Ti3GeN2 (space group P6_3/mmc), arsenic-on-nitrogen substitution (AsN), 1/16 substitution by DFT (LDA) (remark: doubtful: it includes the strain energy of another functional's geometry) → ΔE_sub 5.86 eV
Sc4As2SeS (space group P2/m), bromine-on-sulfur substitution (BrS), 1/4 substitution by r2SCAN-L → DOS near EF (about ±0.4 eV) 0.463 states/eV per atom